Simulation summary

diaboleite (H₄Pb₂CuO₄Cl₂), S replacing Cl (SCl) (1-fold site), 1 of 4 replaced | DFT-PBEsol | energy of substitution 2.25 eV
HgZn₂Se₃ (Cc, no. 9), As replacing Se (AsSe) (site 2 of 3), 1 of 18 replaced | vdW-DF3-opt1 (remark: doubtful: it includes the strain energy of another functional's geometry) | energy of substitution 1.60 eV
tetragonal Br4HK5 (No. 139), rubidium substituting for potassium (next to 6 Br), 1 in every 15 substituted | DFT-PBEsol (remark: doubtful: it relaxed to a cell whose proportions differ from the given one's by over 8%) | energy of substitution 0.05 eV
HfTi₅N₄O₆ (Cm, no. 8), S replacing N (SN) (site 1 of 4), 1 of 12 replaced | r²SCAN+D3(BJ)-ATM | energy of substitution 1.12 eV
ScFeSi (P4/nmm, no. 129), Cu replacing Fe (CuFe), 1 of 8 replaced | DFT-r2SCAN | energy of substitution -0.03 eV
TlBr₂I (P6₃/mmc, no. 194), Cl replacing I (ClI), 1 of 8 replaced | MACE-MPA-0 (machine-learned potential) | energy of substitution 0.18 eV
Mg₂Rh₅B₂Ge (P4/mbm, no. 127), Al replacing Ge (AlGe), 1 of 4 replaced | DFT-r2SCAN | energy of substitution -0.94 eV
hexagonal InN, As replacing In (AsIn), 1 of 24 replaced | DFT-r2SCAN | energy of substitution 2.04 eV
Al₃PAs₂ (I-4m2, no. 119), Zn replacing Al (ZnAl) (next to 2 As and 2 P), 1 of 15 replaced | PET-OMat-S+D3(BJ) (machine-learned potential) | energy of substitution 1.04 eV
In₂Bi₂Se₅ (P-3m1, no. 164), Pb replacing In (PbIn), 1 of 14 replaced | PBEsol+D3 (remark: doubtful: it includes the strain energy of another functional's geometry) | energy of substitution 0.14 eV
MgHgS₂ (P1, no. 1), Cd replacing Mg (CdMg) (site 1 of 2), 1 of 8 replaced | r²SCAN-L (remark: doubtful: it includes the strain energy of another functional's geometry) | energy of substitution 1.64 eV
Sr₃Ga₃Si₂SbO₁₄ (P321, no. 150), Cd replacing Ga (CdGa), 1 of 6 replaced | DFT-r2SCAN | energy of substitution 4.63 eV
SrPdTe (P6₃/mmc, no. 194), I replacing Te (ITe), 1 of 18 replaced | DFT-PBEsol (remark: doubtful) | energy of substitution 1.20 eV
polar orthorhombic HfO₂ (Pca2₁, no. 29), F replacing O (FO) (4-fold site), 1 of 16 replaced | DFT-PBEsol | energy of substitution 2.24 eV
GeSi₇ (C2/m, no. 12), P replacing Ge (PGe), 1 of 6 replaced | r²SCAN+rVV10+SOC (remark: doubtful: it includes the strain energy of another functional's geometry) | energy of substitution 0.33 eV
In₃BN₄ (P-43m, no. 215), Be replacing B (BeB), 1 of 8 replaced | vdW-DF3-opt2 (remark: doubtful: it includes the strain energy of another functional's geometry) | energy of substitution 0.05 eV
hexagonal Gd₂O₃, Sc replacing Gd (ScGd), 1 of 12 replaced | PET-OMat-S (machine-learned potential) | energy of substitution 0.27 eV
rock-salt SrO (Fm-3m), Lu substituting for Sr, 1 in 16 | DFT-r2SCAN | energy of substitution 0.26 eV
K₄Ta₃NbO₁₂ (R-3m, no. 166), Sr replacing K (SrK) (site 1 of 2), 1 of 8 replaced | DFT-HSE06 | energy of substitution -1.99 eV
FeSi-type RuSi, Lu replacing Ru (LuRu), 1 of 16 replaced | DFT-HSE06 | energy of substitution 2.14 eV
Co₂ZrSi₂ (I4/mmm, no. 139), Sr replacing Zr (SrZr), 1 of 5 replaced | vdW-DF2 (remark: doubtful: it includes the strain energy of another functional's geometry) | energy of substitution 1.40 eV
orthorhombic ZnSiN₂ (Pna2₁, no. 33), Cu replacing Zn (CuZn), 1 of 8 replaced | DFT-PBEsol | energy of substitution 2.27 eV
hexagonal WSi₂ (P6₂22, no. 180), Y replacing W (YW), 1 of 9 replaced | PET-MAD-S 1.6 (machine-learned potential) | energy of substitution 1.50 eV
Cu2HgGeSe2Te2 (C2), As substituting for Te, 1 in 8 | DFT-HSE06 | energy of substitution 1.01 eV
MgCdHg3Te5 (Cm), P substituting for Te (next to 3 Cd and 1 Hg), 1 in 15 | optB88-vdW (remark: doubtful: it includes the strain energy of another functional's geometry) | energy of substitution 1.18 eV
SnPt₃Se₈ (P-3m1, no. 164), Nb replacing Pt (NbPt) (site 1 of 2), 1 of 9 replaced | optB88-vdW (remark: doubtful: it includes the strain energy of another functional's geometry) | energy of substitution -0.42 eV
SrNbNO₂ (P4mm, no. 99), Ba replacing Sr (BaSr), 1 of 8 replaced | PET-OMAD-S (machine-learned potential) | energy of substitution 0.18 eV
Hf₂CoGe₂ (Cmmm, no. 65), Ir replacing Co (IrCo), 1 of 6 replaced | r²SCAN+rVV10 | energy of substitution -1.17 eV
Ir5Al (Cmmm), Pt substituting for Ir (site 1 of 3), 1 in 30 | vdW-DF3-opt1 | energy of substitution -0.26 eV
InGaP₂ (P-4m2, no. 115), Si replacing Ga (SiGa) (site 3 of 3), 1 of 8 replaced | DFT-PBEsol | energy of substitution 1.11 eV
K₂Te₅ (C2/m, no. 12), Sb replacing Te (SbTe) (4-fold site), 1 of 20 replaced | DFT-PBEsol | energy of substitution 0.63 eV
Ti₄Pt₄GeSi₃ (I-42m, no. 121), Pb replacing Si (PbSi) (site 2 of 2), 1 of 6 replaced | DFT-r2SCAN | energy of substitution 1.66 eV